{"formula": "HF-induced splitting of Sc(OH)2(H2O)-OSc(OH)2(H2O) (Sc2O3 model cluster) at its Sc–O bond with H3O⁺ as co-reactant under aqueous conditions", "case": "route starting with metal binding of the new group, in 1 M pre-associated etchant with 3 extra explicit solvent waters", "xc": "ωB97M-V/SMD//B3LYP-D4", "remark": "this method missed its lab check; the metal has fewer neighbors than in many solids, so may react far more easily than its film; the metal may hold too few waters; ωB97M-V's barriers on metals are below measured ones; forms with a further bridge, which can be much lower, were left out", "ΔG‡(25 °C, largest rise from reactants or any earlier minimum) [kJ/mol]": 58.4, "per-bond log10 TST rate (rate in s⁻¹) for 1 M preassociated etchant at T = 25 °C": 2.6}
{"formula": "loss of one H atom from adsorbed CH3NH2 to the Mo(321) surface, leaving CH3NH* and H*", "xc": "RPBE//rev-vdW-DF2", "remark": "not checked against measurements", "ΔE of reaction with adsorbates at infinite separation [eV]": -1.18}
{"formula": "PdAl2", "sg": "Fm-3m", "case": "r2SCAN structure", "xc": "r2SCAN + spin-orbit coupling + Boltzmann transport with a constant mean free path", "remark": "the same calculation in r2SCAN missed its lab check", "ordinary RH (295 K, B → 0) [×10⁻¹⁰ m³/C]": 0.539}
{"formula": "wurtzite-structure GaN with 16.7% of its cation sites occupied by Sc", "case": "(0001) film, -3% biaxial strain, one Ga40Sc8N48 SQS, lowest-barrier unconstrained switching path found, 48 f.u.", "xc": "DFT (LDA)", "remark": "not checked against measurements", "ferroelectric switching energy barrier [meV per formula unit]": 115.9}
{"formula": "bixbyite In2O3", "sg": "Ia-3", "case": "Sn on In's site, S6-symmetric In site, charge +1", "xc": "DFT-HSE06", "Sn self-force constant along the softest principal axis [eV/Å²]": 17.8, "Sn self-force constant in the principal direction of intermediate stiffness [eV/Å²]": 27.4, "on-site IFC of Sn (stiffest axis) [eV/Å²]": 27.4}
{"formula": "diamond cubic Si", "sg": "Fd-3m", "case": "Se on Si's site next to a vacancy of Si, charge +1, spin 1/2, about Cs symmetry, nucleus: Se with 3 Si at 2.43 to 2.44 Å, part of the defect, 3.9 Å from the atom with the most spin", "xc": "DFT-HSE06", "remark": "rough, as it's sensitive to the k-mesh; the isotropic part lacks core polarization; in a test radical the isotropic part was over 25% off the all-electron value", "selenium-77 isotropic hfcc [MHz]": 16.3, "anisotropic ⁷⁷Se hyperfine coupling constant b (A∥ = a + 2b) [MHz]": 0.84}
{"formula": "oxygen-deficient, aluminum-doped HfO2 in the polar Pca21 structure (compensating vacancies on 3.12% of O sites, dopants on 12.5% of cation sites and filling adjacent cation layers one by one along the c axis)", "case": "fully relaxed Hf28Al4O62 supercell", "xc": "DFT-HSE06", "tr(ε^S)/3 (static, relative)": 21.8, "κ along the long axis a (static, fixed strain)": 18.2, "static dielectric constant along b at fixed strain": 23.5, "εcc(0) at fixed strain, c being the polar axis": 23.7}
{"formula": "H-covered TiN(100) at a coverage of 2.8 H atoms/nm², starting from the clean surface", "case": "cell area 0.71 nm²", "xc": "r2SCAN+rVV10", "mean Bader charge of added H bonded to 1 Ti [e]": -0.51, "mean length of the H-Ti bonds formed by added H with Ti coordination number 1 [angstrom]": 1.746}
{"formula": "indium at the coincidence-lattice interface of copper (111) with the (0001) face of β-phase Si3N4", "case": "one solute per 0.50 nm² of interface, lattice-matched at 9:1 surface cells with a 0° twist, mismatch strain of -0.3% and -0.3% taken up by Si3N4", "xc": "RPBE", "remark": "the same calculation in r2SCAN missed its lab check; an idealized interface, with no sites tried inside the Si3N4; the conductor would break within itself first; the fracture surfaces are metastable", "Rice-Wang ΔW_sep per solute, solute retained on the cleaved Cu surface (< 0 embrittling) [eV]": -0.69}
{"formula": "amorphous Si3N4 with 4.3 F and 4.3 NH per nm²", "case": "reaction HfCp(NMe2)3 → Hf(C5H5)(NMe2)2* + NMe2* (opening one of the surface's Si-N bonds; HfCp(NMe2)3 = (cyclopentadienyl)tris(dimethylamido)hafnium), 1.16 nm² cell", "xc": "rev-vdW-DF2//r2SCAN+rVV10", "remark": "r2SCAN+rVV10 missed its lab check on barriers; a higher saddle may lie on the way; crowded by its periodic images; its edge-sharing tetrahedra may be unusually reactive; one patch of a glass that a learned potential made; the saddle covers only part of the step; the slab has a lower form", "transition-state energy relative to the separated reactants [eV]": -0.64}
{"formula": "interstitial O at the asymmetric 52.2° grain boundary (3 -4 0)/(2 -11 10) (Σ75) in fcc Rh", "case": "site ranked 1 of 164 from the most stable by a learned potential, 0.92 solute atoms per nm²", "xc": "PBEsol + Landauer transport", "remark": "the same calculation in r2SCAN missed its lab check on pure metals' clean boundaries", "excess specific resistance relative to the clean boundary [fΩ m²]": 0.010, "RA product [fΩ m²]": 0.433, "⟨R⟩ for electrons impinging from the (3 -4 0) grain [%]": 50.3, "⟨R⟩ for electrons impinging from the (2 -11 10) grain [%]": 49.8, "G/A (Landauer) [×10¹⁵ S/m²]": 1.156}
{"formula": "4H-silicon carbide", "case": "P_{Si}-O_{C}, 4H polytype, charge +1, on the Si site with 4 C at 1.88 to 1.89 Å and the C site with 4 Si at 1.88 to 1.90 Å, atom: C with 1 P at 1.85 Å and 3 Si at 1.87 to 1.91 Å, 1.9 Å from the defect", "xc": "PBEsol ΔSCF on r2SCAN geometries", "remark": "such values missed their lab check", "C 1s XPS chemical shift vs. the equivalent site in the defect-free crystal [eV]": 0.74, "C 1s BE shift referenced to the mean over C sites in the pristine host [eV]": 0.71}
{"formula": "(111) surface of germanium with every outermost atom terminated by a single hydrogen atom", "case": "etch step (*Ge)3GeH + H2O(g) + NH3(g) → (*Ge)3Ge(OH) + H2(g) + NH3(g) (H2O replacing H, with NH3 as the proton's relay), in-plane cell area of 1.25 nm²", "xc": "RPBE//r2SCAN+rVV10", "remark": "r2SCAN+rVV10 missed its lab check on barriers", "Ea (from the adsorbed state) [eV]": 1.48, "transition-state energy relative to the separated reactants [eV]": 1.47, "energy barrier for the back reaction from the adsorbed product complex [eV]": 1.37}
{"formula": "gaseous PdF4", "case": "name: palladium tetrafluoride", "xc": "ωB97M-V//ωB97X-D3(BJ)", "proportion of F 2p character in the extra electron's orbital in the optimised anion structure [%]": 51, "proportion of Pd 4d character in the extra electron's orbital in the optimised anion structure [%]": 48, "root-mean-square radius of the excess electron's orbital at the optimized anion geometry [angstrom]": 1.6}
{"formula": "amorphous InGaZnO4 of low density (5.24 g/cm³)", "case": "O atom (bonded to 2 In and 2 Zn; to 2 In, 1 Ga and 1 Zn without the defect; 3.61 Å from the defect) at an O vacancy (charge 0; the missing O was bonded to 2 Ga and 1 Zn; nearest metals Zn at 1.5 Å, Ga at 1.5 Å, Ga at 2.6 Å, In at 3.3 Å and In at 3.8 Å)", "xc": "HSE06 on r2SCAN geometries", "remark": "such values missed their lab check; a learned potential made the glass; includes a lasting rearrangement of the glass", "¹⁷O quadrupole coupling constant (C_Q) [MHz]": 3.15}
{"formula": "gaseous CO2", "case": "name: carbon dioxide", "xc": "binary-encounter-Bethe (BEB) theory on Hartree-Fock orbitals with an ωB97M-V threshold", "peak total electron-impact ionisation cross-section [Å²]": 3.76}